Simulation summary

r2SCAN meta-GGA predicts that BiSbO4 [Cmcm] has a distance to the convex hull of 82 meV/atom, a cohesion energy of 4.13 eV per atom, a density ρ of 8.00 g cm⁻³ and a ΔEf with SOC of -1.344 eV per atom.